Computed values

Compound  Case  Method  Remark  Result
the gas-phase reaction Co(CH2CHCH2)(CO)3 → Co(CO)3 + CH2CHCH2  -  PBE0-D3(BJ)  not checked against measurements  enthalpy change for the reaction at 298 K 205.0 kJ/mol; ΔrS at 298 K, 1 bar 193 J/(mol K)
vapor-phase ligand metathesis of CuI with BH₃ giving CuH and BH₂I  -  CCSD(T)//ωB97X-D3(BJ)  not checked against measurements  molar reaction enthalpy Δ_rH at T = 298 K 85.8 kJ/mol
protolysis reaction TiCl₄(g) + CH₃CH(CH₃)OH(g) → Ti(CH₃CH(CH₃)O)Cl₃(g) + HCl(g)  -  ωB97M-V//ωB97X-D3(BJ)  this method missed its lab check on transition metals' reaction enthalpies  molar reaction enthalpy Δ_rH at T = 298 K -29.2 kJ/mol; free enthalpy of reaction Δ_rG at 100 °C and 1 bar -27.6 kJ/mol; free enthalpy of reaction Δ_rG at 200 °C and 1 bar -26.2 kJ/mol; free enthalpy of reaction Δ_rG at 300 °C and 1 bar -24.8 kJ/mol; free enthalpy of reaction Δ_rG at 400 °C and 1 bar -23.3 kJ/mol
gas-phase reaction H2O + Si(NH2)4 → NH3 + Si(OH)(NH2)3  second reactant: a molecular model of an amino group; surface modeled: silicon nitride  PBE0-D3(BJ)//ωB97X-D3(BJ)  not checked against measurements  molar reaction enthalpy Δ_rH at T = 298 K -42.1 kJ/mol
gas-phase reaction HCl + SiH3OSiOSiH3 → SiHCl(OSiH3)2  second reactant: a molecular model of a twofold Si, which is a silylene; surface modeled: silica  r2SCAN-D4//ωB97X-D3(BJ)  not checked against measurements  molar reaction enthalpy Δ_rH at T = 298 K -263.8 kJ/mol
gas-phase reaction Te(NEt2)2 + NH3 → Te(NH2)(NEt2) + HNEt2  -  CCSD(T)//PBE0-D3(BJ)  not checked against measurements  ΔH(298 K) of reaction 12.4 kJ/mol
gas-phase reaction SiI3N(C(CH3)(NCH3))(CH3) → SiIN(C(CH3)(NCH3))(CH3) + I2  -  optB88-vdW//PBE0-D3(BJ)  not checked against measurements  enthalpy change for the reaction at 298 K 214.2 kJ/mol
gas-phase reaction Ru(CH2CHCHCH2)(CO)3 → Ru(CH2CHCHCH2)(CO)2 + CO  -  RPBE//PBE0-D3(BJ)  the same calculation in ωB97M-V missed its lab check  enthalpy change for the reaction at 298 K 145.2 kJ/mol
gas-phase silylation Al(CH3CH(CH3)O)(CH3)2 + Si2H6 → Al(SiH3)(CH3)2 + SiH3OCH(CH3)2  -  CCSD(T)//ωB97X-D3(BJ)  not checked against measurements  molar reaction enthalpy Δ_rH at T = 298 K 55.1 kJ/mol
gas-phase reaction CH3CHCHN(CH3)CH3 → HN(CH3)2 + CH3CCH  -  ωB97M(2)//PBE0-D3(BJ)  not checked against measurements  enthalpy change for the reaction at 298 K 141.3 kJ/mol
the gas-phase reaction GaMe2(NEt2) → GaHMe2 + EtN=CHMe  -  ωB97M(2)//PBE0-D3(BJ)  not checked against measurements  ΔH(298 K) of reaction 125.0 kJ/mol
gas-phase reaction HfCl3(NHEt) → HfCl3(NH2) + C2H4  -  r2SCAN-D4//PBE0-D3(BJ)  not checked against measurements  ΔH(298 K) of reaction 77.9 kJ/mol
the gas-phase reaction Rh(EtCp)(cod) → Rh(EtCp) + cod  cod: 1,5-cyclooctadiene  ωB97M-V//PBE0-D3(BJ)  not checked against measurements; unsure, as CCSD(T) disagrees  enthalpy change for the reaction at 298 K 340.0 kJ/mol
gas-phase reaction Mo(OiPr)5 → MoH(OiPr)4 + Me2CO  -  ωB97M-V//PBE0-D3(BJ)  not checked against measurements  ΔH(298 K) of reaction 159.5 kJ/mol; ΔG (298 K, 1 bar) 100 kJ/mol; ΔG (500 K, 1 bar) 59 kJ/mol; ΔG (700 K, 1 bar) 18 kJ/mol
gas-phase reaction Rh2Cl2(PF3)4 → Rh2Cl2(PF3)3 + PF3  -  CCSD(T)//PBE0-D3(BJ)  not checked against measurements  enthalpy change for the reaction at 298 K 217.0 kJ/mol
gas-phase protolysis Pt(CH3)3Cp + CH3OH → Pt(CH3O)(CH3)2Cp + CH4  -  r2SCAN-D4//ωB97X-D3(BJ)  the same calculation in ωB97M-V missed its lab check on transition metals' reaction enthalpies  molar reaction enthalpy Δ_rH at T = 298 K 10.4 kJ/mol
gas-phase reaction Ti(OtBu)4 + H2S → Ti(OtBu)3(SH) + tBuOH  -  ωB97M(2)//PBE0-D3(BJ)  not checked against measurements  ΔH(298 K) of reaction 34.5 kJ/mol
gas-phase reaction AlH2Br → AlBr + H2  -  optB88-vdW//PBE0-D3(BJ)  not checked against measurements  enthalpy change for the reaction at 298 K 52.8 kJ/mol
the gas-phase ligand exchange SiHCl3 + AlI3 → SiHCl2I + AlClI2  -  ωB97M-V//ωB97X-D3(BJ)  not checked against measurements  molar reaction enthalpy Δ_rH at T = 298 K 9.6 kJ/mol; free enthalpy of reaction Δ_rG at 100 °C and 1 bar 1.3 kJ/mol; free enthalpy of reaction Δ_rG at 200 °C and 1 bar -1.1 kJ/mol; free enthalpy of reaction Δ_rG at 300 °C and 1 bar -3.6 kJ/mol; free enthalpy of reaction Δ_rG at 400 °C and 1 bar -6.1 kJ/mol
gas-phase reaction Zr(CH3O)(MeCp)2(CH3) → Zr(CH3O)(MeCp)2 + CH3  -  PBE0-D3(BJ)  not checked against measurements  enthalpy change for the reaction at 298 K 238.5 kJ/mol; ΔrS at 298 K, 1 bar 178 J/(mol K)
gas-phase reaction Br2 → 2 Br  -  PBE0-D3(BJ)  not checked against measurements  enthalpy change for the reaction at 298 K 191.4 kJ/mol; ΔrS at 298 K, 1 bar 105 J/(mol K)
the gas-phase reaction InMe2(NiPr2) → InHMe2 + iPrN=CMe2  -  r2SCAN-D4//PBE0-D3(BJ)  not checked against measurements  ΔH(298 K) of reaction 83.7 kJ/mol
gas-phase reaction HfCp(NMe2)3 + HF → HfCpF(NMe2)2 + HNMe2  -  ωB97M(2)//PBE0-D3(BJ)  not checked against measurements  ΔH(298 K) of reaction -110.9 kJ/mol
gas-phase reaction between MoOF₄ and SiH₂ yielding the insertion product MoO(SiH₂F)F₃  -  CCSD(T)//ωB97X-D3(BJ)  the same calculation in ωB97M-V missed its lab check on transition metals' reaction enthalpies  molar reaction enthalpy Δ_rH at T = 298 K -262.1 kJ/mol
vapor-phase ligand metathesis of WF₆ with AlI₃ giving WF₅I and AlFI₂  -  PBE0-D3(BJ)//ωB97X-D3(BJ)  not checked against measurements  molar reaction enthalpy Δ_rH at T = 298 K 27.7 kJ/mol
the gas-phase reaction MoF3 → MoF2 + F  -  optB88-vdW//PBE0-D3(BJ)  -  enthalpy change for the reaction at 298 K 561.2 kJ/mol
gas-phase reaction MoHCp(CO)3 → MoHCp(CO)2 + CO  -  rev-vdW-DF2//PBE0-D3(BJ)  the same calculation in ωB97M-V missed its lab check; a ground state's spin is unsure  enthalpy change for the reaction at 298 K 230.0 kJ/mol
gas-phase reaction MoOBr3 + H2 → Mo(O)HBr2 + HBr  -  r2SCAN-D4//PBE0-D3(BJ)  not checked against measurements  ΔH(298 K) of reaction 103.2 kJ/mol
gas-phase reaction AlH(CH3)Cl → Al(CH2)Cl + H2  -  ωB97M(2)//PBE0-D3(BJ)  not checked against measurements  enthalpy change for the reaction at 298 K 303.6 kJ/mol
gas-phase reaction Al(C2H5)3 → Al(C2H5) + CH3CH2CH2CH3  -  r2SCAN-D4//PBE0-D3(BJ)  not checked against measurements  enthalpy change for the reaction at 298 K 138.6 kJ/mol
gas-phase reaction Al(iPr-amd)Cl2 → Al(CH3)Cl2 + CH3CH(CH3)NCNCH(CH3)CH3  iPr-amd: N,N'-diisopropylacetamidinate  ωB97M-V//PBE0-D3(BJ)  not checked against measurements  enthalpy change for the reaction at 298 K 286.2 kJ/mol
gas-phase reaction MgF2 + NH3 → MgF(NH2) + HF  -  ωB97M-V//PBE0-D3(BJ)  not checked against measurements  ΔH(298 K) of reaction 113.3 kJ/mol; ΔG (298 K, 1 bar) 110 kJ/mol; ΔG (500 K, 1 bar) 107 kJ/mol; ΔG (700 K, 1 bar) 103 kJ/mol